Within EAM (force field), Fe2Au6Ag in C2/m (remark: without LO-TO splitting) is found to have a highest optical phonon frequency at Γ of 184 cm-1.
RbZn4As3 in P4/mmm (+1% biaxial strain in the (001) plane) was studied in MACE-MPA-0 (machine-learned potential) (remark: without LO-TO splitting), where its highest optical phonon frequency at Γ equals 204 cm-1.
Ca3Cu4In2 in C2/m was studied in PET-OMAD-S (machine-learned potential) (remark: without LO-TO splitting), where its highest optical phonon frequency at Γ equals 208 cm-1.
TiV2Ga3 in Cmmm was studied in HSE06 hybrid DFT (remark: without LO-TO splitting), where its highest optical phonon frequency at Γ equals 323 cm-1.
Within MACE-MPA-0+D3(BJ) (machine-learned potential), La2Sn2O5Se2 in I4/mmm (remark: without LO-TO splitting) is found to have a highest optical phonon frequency at Γ of 886 cm-1.
Within HSE06 hybrid DFT, ZrTlAl2 in P4/mmm (remark: without LO-TO splitting) is found to have a highest optical phonon frequency at Γ of 273 cm-1.
Within GGA-PBEsol, MgPtPd2 in P4/mmm (remark: without LO-TO splitting) is found to have a highest optical phonon frequency at Γ of 273 cm-1.
Within SevenNet-0 (machine-learned potential), Pd8AgAu in P2/m (remark: without LO-TO splitting) is found to have a highest optical phonon frequency at Γ of 173 cm-1.
RuNiCu3Al5 in P4mm was studied in MACE-MPA-0 (machine-learned potential) (remark: without LO-TO splitting), where its highest optical phonon frequency at Γ equals 346 cm-1.
Ni2CdZn2Se5 in I-4m2 was studied in PET-OMat-S (machine-learned potential) (remark: without LO-TO splitting), where its highest optical phonon frequency at Γ equals 244 cm-1.
Within CHGNet 0.3.0+D3(BJ) (machine-learned potential), CH7F5N6O2S in P-1 (at 2 GPa) (remark: doubtful: it relaxed to a cell whose proportions differ from the given one's by over 8%; without LO-TO splitting) is found to have a highest optical phonon frequency at Γ of 3549 cm-1.
Pb3S2Se in C2/c was studied in GAM (remark: without LO-TO splitting), where its highest optical phonon frequency at Γ equals 193 cm-1.
Within GGA-PBEsol, Cs2PoI6 in Fm-3m (+1.5% biaxial strain in the (110) plane) (remark: without LO-TO splitting) is found to have a highest optical phonon frequency at Γ of 142 cm-1.
Within PET-OMat-S (machine-learned potential), Ni6Ga2Zn in C2/m (remark: without LO-TO splitting) is found to have a highest optical phonon frequency at Γ of 252 cm-1.
Within SevenNet-0 (machine-learned potential), ZnSiO3 in R3c (remark: without LO-TO splitting) is found to have a highest optical phonon frequency at Γ of 827 cm-1.
CCl3F3Si in C2/m (at 6 GPa) was studied in rVV10 (remark: without LO-TO splitting), where its highest optical phonon frequency at Γ equals 1168 cm-1.